{"formula": "Al(C2H5)I2 adsorbed on Al-terminated θ-CuAl2(001)", "xc": "r2SCAN+rVV10//rev-vdW-DF2", "remark": "the same calculation in rev-vdW-DF2 missed its lab check on binding energies", "ΔG_ads (harmonic approximation, 200 °C, 10 Pa) [eV]": -0.57, "ΔG_ads (harmonic approximation, 300 °C, 10 Pa) [eV]": -0.29, "ΔG_ads (harmonic approximation, 400 °C, 10 Pa) [eV]": -0.02}